{"formula": "barium scandium selenide BaSc2Se4", "sg": "Fd-3m", "xc": "r2SCAN", "energy of formation [eV/atom]": -1.93}
{"formula": "Cu2NiSiO5", "sg": "C2/m", "xc": "r2SCAN+U", "energy of formation [eV/atom]": -1.65}
{"formula": "A15 V3Sb", "sg": "Pm-3n", "xc": "r2SCAN", "energy of formation [eV/atom]": -0.27}
{"formula": "Pa2MgIr2 intermetallic", "sg": "P4/mbm", "xc": "r2SCAN", "energy of formation [eV/atom]": -0.77}
{"formula": "ordered ZrSn0.25Si0.75", "sg": "P21/m", "xc": "r2SCAN", "energy of formation [eV/atom]": -0.81}
{"formula": "ordered Hf0.8Zr0.2N", "sg": "I4/m", "xc": "r2SCAN", "energy of formation [eV/atom]": -1.90}
{"formula": "In2TeSe4", "sg": "I4/m", "xc": "r2SCAN+rVV10", "energy of formation [eV/atom]": -0.49}
{"formula": "PtZn3 intermetallic", "sg": "I4/mmm", "xc": "r2SCAN", "energy of formation [eV/atom]": -0.44}